the gas-phase reaction SiF2(CH3)2 → SiF2CH2 + CH4 / optB88-vdW//PBE0-D3(BJ) (remark: not checked against measurements) / molar enthalpy of reaction at 298 K: 266.8 kJ/mol
the gas-phase reaction RhH(PF3)4 → RhH(PF3)3 + PF3 / rev-vdW-DF2//PBE0-D3(BJ) (remark: not checked against measurements) / molar enthalpy of reaction at 298 K: 115.0 kJ/mol
gas-phase reaction BiF3 + NH3 → BiF2(NH2) + HF / CCSD(T)//PBE0-D3(BJ) (remark: not checked against measurements) / reaction enthalpy change, ΔH_rxn (298 K): 49.6 kJ/mol
gas-phase reaction Ag(acac) + H2O → Ag(OH) + Hacac, acac: acetylacetonato / PBE0-D3(BJ) (remark: not checked against measurements) / reaction enthalpy change, ΔH_rxn (298 K): 83.9 kJ/mol / reaction entropy at a temperature of 298 K and a pressure of 1 bar: 27 J/(mol K)
the gas-phase reaction In(Me-amd)3 + H2O → In(OH)(Me-amd)2 + HMe-amd, Me-amd: N,N'-dimethylacetamidinato / ωB97M(2)//PBE0-D3(BJ) (remark: not checked against measurements) / reaction enthalpy change, ΔH_rxn (298 K): 35.5 kJ/mol
the gas-phase reaction GeH3(tBu) → GeH2 + isobutane / r²SCAN-D4//PBE0-D3(BJ) (remark: not checked against measurements) / reaction enthalpy change, ΔH_rxn (298 K): 144.0 kJ/mol
gas-phase conversion of WOF4 to WO(SiH3)F3 via silylation by Si2H6 with release of SiH3F / PW6B95-D3(BJ)//ωB97X-D3(BJ) (remark: not checked against measurements) / enthalpy change from reactants to products at 298 K: -0.5 kJ/mol
gas-phase reaction Al(CH3O)(CH3)2 → AlH(CH3)2 + HCHO / rev-vdW-DF2//PBE0-D3(BJ) (remark: the same calculation in ωB97M-V missed its lab check) / molar enthalpy of reaction at 298 K: 216.7 kJ/mol
the gas-phase ligand exchange Ru(EtCp)(dmpd) + Al(CH3)3 → Ru(dmpd)(CH3) + Al(EtCp)(CH3)2, dmpd: 2,4-dimethylpentadienyl / ωB97M-V//ωB97X-D3(BJ) (remark: not checked against measurements) / enthalpy change from reactants to products at 298 K: 246.9 kJ/mol / Gibbs free energy of reaction at 100 °C and 1 bar: 236.4 kJ/mol / Gibbs free energy of reaction at 200 °C and 1 bar: 233.3 kJ/mol / Gibbs free energy of reaction at 300 °C and 1 bar: 230.1 kJ/mol / Gibbs free energy of reaction at 400 °C and 1 bar: 226.9 kJ/mol
gas-phase reaction cod → cyclo[CCH2CH2CHCHCH2CH2CH] + H, cod: 1,5-cyclooctadiene / PBE0-D3(BJ) (remark: not checked against measurements) / molar enthalpy of reaction at 298 K: 418.9 kJ/mol / entropy change on reaction at a temperature of 298 K and a pressure of 1 bar: 127 J/(mol K)
metathesis reaction TiBr4 + SiCl4 → TiBr3Cl + SiBrCl3 in the gas phase / r²SCAN-D4//ωB97X-D3(BJ) (remark: not checked against measurements) / enthalpy change from reactants to products at 298 K: 7.8 kJ/mol
gas-phase reaction SbH2Cl → SbH + HCl / PBE0-D3(BJ) (remark: not checked against measurements) / reaction enthalpy change, ΔH_rxn (298 K): 148.6 kJ/mol / reaction entropy at a temperature of 298 K and a pressure of 1 bar: 120 J/(mol K)